HSE06 ΔSCF on r2SCAN+rVV10 geometries predicts that an O atom (bonded to C and Al) of intact adsorbed Al(OMe)3 on low-cristobalite SiO2 (101) facet terminated by single silanols at 4.9/nm² (at a coverage of 0.61/nm²) (remark: its lab check passed, but had no case like this) has a core-level O 1s binding energy (from the vacuum level of the adsorbate-free surface, calibrated to one measured line) of 536.74 eV and a core-level O 1s binding-energy shift (relative to the substrate's own line) of -1.21 eV.